Simulation summary

r2SCAN gives a V_Sc^{0} center (next to 2 Sc, 4 Si and 8 Zn) in orthorhombic Sc2Zn3Si in Fmmm, No. 69 (36-atom cell) a density of states within about 0.4 eV of the Fermi level of 0.485 states/eV per atom.
r2SCAN gives a B_i^{0} center in monoclinic Y6BiSe5 in C2/m, No. 12 (36-atom cell) a largest shift of a host atom of 0.464 Å.
rVV10 gives monoclinic GaSe in Cm, No. 8 a shear modulus (Hill average) of 17.84 GPa, a Young's modulus (Hill average) of 44.99 GPa and a Poisson's ratio (Hill average) of 0.261.
LDA predicts that a neutral Sb vacancy (site 1 of 2) in MgSb4Te7 in P-3m1 (48-atom cell) has a calculated widest gap near the Fermi level of 0.308 eV and a calculated gap between filled and empty levels of 0.000 eV.
HSE06 predicts that orthorhombic IrRhSn in Pnma, No. 62 has a calculated band gap of 0.00 eV.
PBEsol predicts that a H_i^{0} center in trigonal RuRh2 in P-3m1, No. 164 (27-atom cell) has a density of states within about 0.4 eV of the Fermi level of 1.059 states/eV per atom.
HSE06 gives tetragonal Ba2RhH5 in I4mm, No. 107 a volume of 16.1 Å³ per atom.
SevenNet-0 (machine-learned potential) predicts that a neutral Fe vacancy (site 1 of 5) in Fe7NiB4 in Amm2 (36-atom cell, from the pure elements) has a defect formation energy of 1.84 eV.
r2SCAN gives a Bi_As center (site 1 of 3) in orthorhombic Ca2MnNi3As4 in C222, No. 21 (1 in 12) (remark: doubtful: it includes the strain energy of another functional's geometry) a substitution energy of 1.72 eV.
HISS gives Mn substituting for Mg in MgCu2 in P63/mmc (1 in 12) a density of states within about 0.4 eV of the Fermi level of 0.276 states/eV per atom, a spin polarisation near the Fermi level of -1.97 %, a net spin moment of the cell of 4.907 μB and a largest spin moment on one atom of 4.711 μB.
HISS gives a V_Te^{0} center (site 2 of 4) in rhombohedral Ge4Sb2Te7 (52-atom cell) a calculated gap between filled and empty levels of 0.105 eV.
r2SCAN predicts that a neutral Cu interstitial in Ga3Al4P6As in R3m (56-atom cell) has a largest shift of a host atom of 0.069 Å.
r2SCAN gives a V_N^{0} center in trigonal KAg3CdC6N6 in P312, No. 149 (34-atom cell, from the pure elements) (remark: doubtful: it includes the strain energy of another functional's geometry) a defect formation energy of 5.62 eV.
v2-sregTM gives tetragonal Sr2Ag in I4/mcm, No. 140 a density of states within about 0.2 eV of the Fermi level of 0.869 states/eV per atom.
evGW0@r2SCAN predicts that Zn substituting for Ca in Ca2Al2O5 in Ima2 (1 in 8) has a calculated widest gap near the Fermi level of 5.700 eV and a calculated gap between filled and empty levels of 5.700 eV.
PBEsol gives a (001) slab of monoclinic NbPt2Pd6 in C2/m, No. 12 (5.9 Å film) a surface energy of 1.79 J/m².